Computed values

| Formula | Space group | Method | Result |
|---|---|---|---|
| monoclinic V2Pd8In | C2/m, no. 12 | DFT (r2SCAN) | closest V–Pd contact distance 2.68 Å; closest Pd–In contact distance 2.75 Å |
| cubic Ca3BiBr3 | Pm-3m, no. 221 | r2SCAN+rVV10 | closest Ca–Bi contact distance 3.06 Å; closest Ca–Br contact distance 3.06 Å |